Calculated properties

Within r2SCAN+U, La2Cu2O5 (Pnma) is found to have a ΔH_f of -2.45 eV per atom. Nb2Hf2Sr3KO12 (P-4m2) was studied in DFT-r2SCAN, where its ΔH_f equals -3.28 eV per atom. VAlMg2N4 (I-4) was studied in r2SCAN+rVV10, where its ΔH_f equals -1.28 eV per atom. Within r2SCAN+rVV10, KPOF5 (P-1) is found to have a ΔH_f of -2.71 eV per atom. Within r2SCAN+U, V6Si4O17 (P1) is found to have a ΔH_f of -2.77 eV per atom. Ga5In2Sb3Te6 (F222) was studied in DFT-HSE06, where its ΔH_f equals -0.34 eV per atom. GaCuSi2AsP3 (P1) was studied in r2SCANh, where its ΔH_f equals -0.33 eV per atom. Within DFT-r2SCAN, MnPaC2 (P4/nmm) is found to have a ΔH_f of -0.33 eV per atom. Within DFT-r2SCAN, VTiC2 (Fd-3m) is found to have a ΔH_f of -0.77 eV per atom. Experiment gives SiC (β, F-43m) a formation enthalpy of -66.88 kJ/mol (298 K). SiC (P-3m1) was studied in DFT-HSE06, where its ΔH_f equals -0.15 eV per atom. PdMg2Sb (Fm-3m) was studied in DFT-r2SCAN, where its ΔH_f equals -0.36 eV per atom. Within DFT-r2SCAN, Sc4TiGe2Nb2N10 (P-3m1) is found to have a ΔH_f of -1.43 eV per atom. HfTi3 (P63/mmc) was studied in DFT-r2SCAN, where its ΔH_f equals 0.03 eV per atom. NbNS (R-3m) was studied in DFT-HSE06, where its ΔH_f equals -1.03 eV per atom. Experiment gives WCaO4 (I41/a) a formation enthalpy of -1641 kJ/mol (tetragonal). Within r2SCAN0, tetragonal WCaO4 is found to have a ΔH_f of -2.82 eV per atom. Within DFT-PBEsol, Pd3BeZn2 (P4/mmm) is found to have a ΔH_f of -0.60 eV per atom. ZnLi2GeO4 (Pmn2_1) was studied in DFT-PBEsol, where its ΔH_f equals -1.92 eV per atom. Within DFT-r2SCAN, MgSn(PO4)2 (C2/m) is found to have a ΔH_f of -2.42 eV per atom. Within r2SCANh, NbTaO5 (Cc) is found to have a ΔH_f of -3.00 eV per atom. Within r2SCAN+rVV10, Sn4Si2TeSeS6 (P1) is found to have a ΔH_f of -0.54 eV per atom. InSmS3 (Pmc2_1) was studied in HSE06+D3, where its ΔH_f equals -1.58 eV per atom. Ca4GeTe5 (R-3m) was studied in r2SCAN+rVV10, where its ΔH_f equals -1.51 eV per atom. NiFe2H (I4mm) was studied in DFT-r2SCAN, where its ΔH_f equals -0.01 eV per atom. Experimentally, WSnO4 (phase not stated) has a formation enthalpy of -1163 kJ/mol, or -2.009 eV/atom (298 K). WSnO4 (C2/c) was studied in DFT-r2SCAN, where its ΔH_f equals -1.95 eV per atom.